Calculated properties

DFT (PBE) predicts that La3Mn4Pb4 [I-42m, no. 121] has a lattice constant a of 8.217 Å and a lattice constant c of 8.187 Å. r2SCAN meta-GGA predicts that zinc-blende SiGe [F-43m] has an energy relative to the I-4m2 structure of 5.93 meV/atom. DFT (PBEsol) predicts that SnSi5C2Ge4 [Pm, no. 6] (-0.5% biaxial strain in the (001) plane) has a volume of 17.5 Å³/atom. LAK gives LaBi2FeO6 [R3, no. 146] (at 10 GPa) (remark: doubtful) an electron effective mass of 4.26 m_e. PET-OMAD-S (machine-learned potential) gives HgZnS2 [Cm, no. 8] a bulk modulus of 66 GPa. DFT (PBEsol) predicts that SiO2 [P1, no. 1] (+2% biaxial strain in the (001) plane, other dimensions held) has an energy relative to the unstrained cell of 5.181 meV/atom and a mean in-plane stress, positive in tension of 2.739 GPa. DFT (PBE) gives InGaO3 [R3c, no. 161] a density of 6.705 g/cm³, a mean distance to the nearest neighbour of 2.001 Å, a lattice constant a of 5.330 Å, a lattice constant c of 14.04 Å and a mean distance from the Ga site to its 6 nearest neighbours of 2.057 Å. r²SCAN+D3(BJ) gives Bi2Te3-type In2Te3 [R-3m, no. 166] (on the lattice of Sb2Te3) a density of states within about 0.2 eV of the Fermi level of 0.337 states/eV per atom.